Computed values

the aqueous cleavage of the Si-Sn bond of Si(OH)3-SnH3 (a cluster model of SiGeSn) by water, 3 further explicit waters, in pure water, associative path | ωB97M-V/C-PCM//B3LYP-D4 (remark: this method missed its lab check) | relative Gibbs energy of the pre-reactive complex (25 °C, separated reactants as zero): 11.0 kJ/mol | first transition-state free energy referenced to the reactants at infinite separation (silicon–oxygen bond formation, 25 °C): 52.2 kJ/mol | ΔG(INT1, adduct) at 25 °C relative to separated reactants: 50.1 kJ/mol | Gibbs free energy of TS2 (Si–Sn bond cleavage) relative to the separated reactants at 25 °C: 61.3 kJ/mol | Gibbs free energy change at 25 °C from the separated reactants to the second intermediate, with the bond broken and a new group bonded to the central atom: 35.5 kJ/mol | ΔG(TS3, Si–O formation) vs. separated reactants at 25 °C: 51.5 kJ/mol
the aqueous oxidation of the Si-Sn bond of SiF3-SnH3 (a cluster model of SiGeSn) by peracetic acid, 3 further explicit waters, etchant at 1 mol/L, multistep oxidation | ωB97M-V/SMD//B3LYP-D4 (remark: this method missed its lab check) | relative Gibbs energy of the pre-reactive complex (25 °C, separated reactants as zero): 27.2 kJ/mol | G_rel of the 1st TS (Si–O formation with 2-fold H transfer, 25 °C, separated reactants as reference): 36.7 kJ/mol | G(adduct intermediate) − G(separated reactants) at 25 °C: 24.8 kJ/mol | Gibbs energy of the second transition state relative to the separated reactants (Sn-O forms, Si-Sn breaks, O-O breaks and 2 H transfers, 25 °C): 41.0 kJ/mol | Gibbs energy ΔG of the post-reactive complex relative to the reactants at infinite separation (25 °C): -469.1 kJ/mol
the aqueous cleavage of the In-O bond of In(OH)F(H2O)-OIn(OH)2(H2O) (a cluster model of In2O3) by water, 3 further explicit waters, in pure water, hydrolysis | ωB97M-V/SMD//B3LYP-D4 (remark: this method missed its lab check; includes the metal's uptake of water; the metal may hold too few waters; forms with a further bridge, which can be much lower, were left out) | relative Gibbs energy of the pre-reactive complex (25 °C, separated reactants as zero): -49.6 kJ/mol | free energy barrier to In–O bond breaking measured from the isolated reactants at 25 °C: -3.2 kJ/mol | Gibbs energy ΔG of the post-reactive complex relative to the reactants at infinite separation (25 °C): -10.6 kJ/mol
aqueous cleavage of the Si-N bond of Si(OPO(OH)2)(OH)2-NHSiH3 (a cluster model of nitride in phosphoric acid) by water (helped by H3PO4), 3 extra explicit H2O, [etchant] = 1 M, associative pathway | PBE0-D3(BJ)/SMD//B3LYP-D4 (remark: this method missed its lab check) | relative Gibbs energy of the pre-reactive complex (25 °C, separated reactants as zero): -17.3 kJ/mol | first transition-state free energy referenced to the reactants at infinite separation (silicon–oxygen bond formation, 25 °C): 9.1 kJ/mol | ΔG(INT1, adduct) at 25 °C relative to separated reactants: -9.6 kJ/mol | Gibbs free energy change from the separated reactants to the second intermediate, an adduct, at 25 °C: -14.0 kJ/mol | Gibbs energy ΔG of the Si–N bond-breaking transition state TS3 at 25 °C referenced to infinitely separated reactants: -3.1 kJ/mol | Gibbs energy ΔG of the post-reactive complex relative to the reactants at infinite separation (25 °C): -78.0 kJ/mol
B-O bond-breaking reaction of water with the borosilicate glass model B(OH)F-OSi(OH)3 in aqueous solution (aided by H3PO4), 3 extra explicit H2O, [etchant] = 1 M, associative pathway | PBE0-D3(BJ)/SMD//B3LYP-D4 (remark: this method missed its lab check) | relative Gibbs energy of the pre-reactive complex (25 °C, separated reactants as zero): 2.7 kJ/mol | first transition-state free energy referenced to the reactants at infinite separation (boron–oxygen bond formation, 25 °C): 25.8 kJ/mol | ΔG(INT1, adduct) at 25 °C relative to separated reactants: -6.0 kJ/mol | Gibbs free energy change from the separated reactants to the second intermediate, an adduct, at 25 °C: 8.2 kJ/mol | Gibbs free energy of TS3 (B-O bond cleavage and H transfer) relative to the separated reactants at 25 °C: 41.9 kJ/mol | Gibbs energy ΔG of the post-reactive complex relative to the reactants at infinite separation (25 °C): 12.7 kJ/mol
aqueous oxidation of the Si-Si bond of SiH(OSiH3)2-SiH3 (a cluster model of silicon's native oxide) by H2O2, 1 M etchant, +3 explicit H2O, multi-step oxidation | ωB97M-V/SMD//B3LYP-D4 (remark: this method missed its lab check) | relative Gibbs energy of the pre-reactive complex (25 °C, separated reactants as zero): 34.0 kJ/mol | G(adduct intermediate) − G(separated reactants) at 25 °C: 69.4 kJ/mol | G_rel of TS2 (Si–O formation + Si–Si scission + O–O scission + H transfer, 25 °C, zero at isolated reactants): 107.0 kJ/mol | Gibbs energy ΔG of the post-reactive complex relative to the reactants at infinite separation (25 °C): -518.9 kJ/mol
aqueous reaction Si(NH2)3-NHSiF3 + HF2⁻ (Si–N scission, SiN_x cluster model), 3 extra explicit H2O, [etchant] = 1 M, associative pathway | ωB97M-V/SMD//B3LYP-D4 (remark: this method missed its lab check) | relative Gibbs energy of the pre-reactive complex (25 °C, separated reactants as zero): 21.7 kJ/mol | first transition-state free energy referenced to the reactants at infinite separation (silicon–fluorine bond formation, 25 °C): 44.9 kJ/mol | ΔG(INT1, adduct) at 25 °C relative to separated reactants: -33.1 kJ/mol | ΔG(TS2, 2 H transfers) vs. separated reactants at 25 °C: 45.1 kJ/mol | Gibbs free energy change from the separated reactants to the second intermediate, an adduct, at 25 °C: 44.6 kJ/mol | Gibbs energy ΔG of the post-reactive complex relative to the reactants at infinite separation (25 °C): -10.4 kJ/mol
aqueous oxidation of the Si-Si bond of SiF-Si at a corner of a ten-atom cage cut from silicon and capped with H, as on a (111) face (a cluster model of silicon) by peracetic acid, 1 M etchant, +3 explicit H2O, multi-step oxidation | r2SCAN-D4/SMD//B3LYP-D4 (remark: this method missed its lab check) | relative Gibbs energy of the pre-reactive complex (25 °C, separated reactants as zero): 22.5 kJ/mol | G(adduct intermediate) − G(separated reactants) at 25 °C: 62.8 kJ/mol | G_rel of TS2 (Si–O formation + Si–Si scission + O–O scission + H transfer, 25 °C, zero at isolated reactants): 46.2 kJ/mol | Gibbs energy ΔG of the post-reactive complex relative to the reactants at infinite separation (25 °C): -460.5 kJ/mol